{"compound": "elementary step RuOF4* + Si* → RuOF3* + SiF* on Ru(0001)", "method": "harmonic transition-state theory on r2SCAN+rVV10//rev-vdW-DF2", "remark": "the same calculation in rev-vdW-DF2 missed its lab check on barriers", "log10 of the forward rate constant in site⁻¹ s⁻¹ at 200 °C and unit coverages": 7.7, "log10 of the forward rate constant in site⁻¹ s⁻¹ at 300 °C and unit coverages": 8.7, "log10 of the forward rate constant in site⁻¹ s⁻¹ at 400 °C and unit coverages": 9.4, "log10 of the reverse rate constant in s⁻¹ at 300 °C, per site at unit coverages": -6.8}
{"compound": "reaction between surface-bound Al(CH3) and H that leaves Al and CH4 adsorbed on the (321) plane of molybdenum", "method": "harmonic transition-state theory on RPBE//rev-vdW-DF2", "remark": "a lower path, on which other bonds change too, may exist", "log10 of the forward rate constant in site⁻¹ s⁻¹ at 200 °C and unit coverages": -4.6, "log10 of the forward rate constant in site⁻¹ s⁻¹ at 300 °C and unit coverages": -1.4, "log10 of the forward rate constant in site⁻¹ s⁻¹ at 400 °C and unit coverages": 0.9, "log10 of the reverse rate constant in s⁻¹ at 300 °C, per site at unit coverages": 1.3}